An O atom (bonded to 1 In, 1 Ga and 1 Zn; 2.94 Å from the defect) at interstitial H (charge -1; as H on metal; nearest metals In at 1.9 Å, In at 2.0 Å, Zn at 3.3 Å, Zn at 3.3 Å and Ga at 3.3 Å) in amorphous InGaZnO4 was studied in DFT-r2SCAN (remark: not checked against measurements; a learned potential made the glass; usually not the lowest form at this charge; without the cell's charged background, about 0.2 eV higher per unit of positive charge; with the core hole its sign may differ), where its initial-state O 1s binding-energy shift (relative to its element's mean in the defect-free film) equals 0.13 eV and its initial-state O 1s binding-energy shift (relative to the same atom without the defect) equals 0.06 eV.